4H-SiC in P63mc, O on C's site next to interstitial O, 4H polytype, charge +1, spin 1/2, on the hexagonal site of C, about Cs symmetry, nucleus: C with 4 Si at 1.87 to 1.89 Å, 4.68 Å from the atom with the most spin / DFT-HSE06 (remark: this charge is never the stable one) / isotropic ¹³C hyperfine coupling constant: 17.8 MHz / dipolar ¹³C hyperfine coupling constant T (A∥ = a_iso + 2T): 1.68 MHz / site spin magnetisation (Voronoi-cell integration): 0.018 electrons / s-orbital spin population in the atom's PAW sphere: 0.003 electrons / p-orbital spin population in the atom's PAW sphere: 0.009 electrons
C in Fd-3m, N on C's site next to interstitial H, charge +1, spin 1/2, about C3v symmetry, nucleus: C with 4 C at 1.53 to 1.56 Å, 2.53 Å from the atom with the most spin, mean of 6 alike / DFT-HSE06 / isotropic ¹³C hyperfine coupling constant: 6.51 MHz / dipolar ¹³C hyperfine coupling constant T (A∥ = a_iso + 2T): 1.03 MHz / site spin magnetisation (Voronoi-cell integration): 0.006 electrons / s-orbital spin population in the atom's PAW sphere: 0.001 electrons / p-orbital spin population in the atom's PAW sphere: 0.003 electrons